Calculated properties

compound & space group & case & method & result \\
\hline
monoclinic Cu$_2$InLaTe$_4$ & #10 & same cell size and shape as YInCu$_2$Te$_4$ & DFT (r2SCAN) & mean distance to the nearest neighbour 2.677 Å; mean distance from the La site to its 6 nearest neighbours 3.159 Å \\
monoclinic Cr$_3$S$_8$Sn$_2$ & #12 & same cell size and shape as Sn$_2$Cr$_3$Se$_8$ & DFT (PBEsol) & mean distance to the nearest neighbour 2.431 Å; mean distance from the S site to its first shell of neighbours 2.530 Å \\